Simulation summary

[DFT (PBEsol)] TaNi4H4 (I4/m): shear modulus = 41 GPa, Young's modulus = 115 GPa
[DFT (r2SCAN)] Mo3ReC4 (P-6m2): shear modulus = 282 GPa, Young's modulus = 679 GPa
[DFT (r2SCAN)] MgAlIrS4 (Imma): shear modulus = 48 GPa, Young's modulus = 124 GPa
[DFT (r2SCAN)] TiNbO2 (R-3m): shear modulus = 115 GPa, Young's modulus = 297 GPa
[r2SCAN+U] BeWO4 (I4_1/amd): shear modulus = 154 GPa, Young's modulus = 392 GPa
[r2SCAN+D4] BiSc2Te3 (P-3m1): shear modulus = 16 GPa, Young's modulus = 40 GPa
[r2SCAN+U] NaAgCu2O4 (P-1): shear modulus = 40 GPa, Young's modulus = 107 GPa
[r2SCAN+U] AlCrV2O8 (C2/m): shear modulus = 67 GPa, Young's modulus = 178 GPa
[DFT (r2SCAN)] MgTi2WN4 (P6_3/mmc): shear modulus = 160 GPa, Young's modulus = 395 GPa
[r2SCAN+rVV10] Bi2HgO4 (C2/m): shear modulus = 20 GPa, Young's modulus = 54 GPa
[r2SCAN+U] Ti2RuO6 (P4_2/mnm): shear modulus = 109 GPa, Young's modulus = 283 GPa
[r2SCAN+rVV10] TaC (P6_3/mmc): shear modulus = 226 GPa, Young's modulus = 555 GPa; vs observed: TaC (B1, Fm-3m): shear modulus 220 GPa (300 K); TaC (Fm-3m): Young's modulus 540 GPa
[DFT (r2SCAN)] VMn2Co3Ge3 (Amm2): shear modulus = 70 GPa, Young's modulus = 182 GPa
[r2SCAN+rVV10] CaSn4Te5 (P4/mmm): shear modulus = 28 GPa, Young's modulus = 70 GPa
[DFT (r2SCAN)] Rb2Na2Sn2Sb2BrCl (R3m): shear modulus = 12 GPa, Young's modulus = 31 GPa
[DFT (r2SCAN)] Tl2Ag2TeS (P21/m): shear modulus = 11 GPa, Young's modulus = 30 GPa
[r2SCAN+rVV10] PdV2Se6 (C2/m): shear modulus = 22 GPa, Young's modulus = 56 GPa
[r2SCAN+rVV10] CdAsP (I212121): shear modulus = 25 GPa, Young's modulus = 65 GPa
[r2SCAN+rVV10] Ga4GeSe4 (I-4): shear modulus = 30 GPa, Young's modulus = 73 GPa
[DFT (r2SCAN)] Mg2RhPdIn2 (P-4m2): shear modulus = 44 GPa, Young's modulus = 113 GPa
[r2SCAN+U] Li15Cu9Ti8Ge4O36 (P-1): shear modulus = 58 GPa, Young's modulus = 148 GPa
[DFT (r2SCAN)] Hf2Ta2O9 (C2/c): shear modulus = 84 GPa, Young's modulus = 214 GPa
[DFT (r2SCAN)] Mg2ZnSb2 (P3m1): shear modulus = 21 GPa, Young's modulus = 56 GPa
[DFT (r2SCAN)] Mg5ZnSn6Sb12 (P1): shear modulus = 20 GPa, Young's modulus = 51 GPa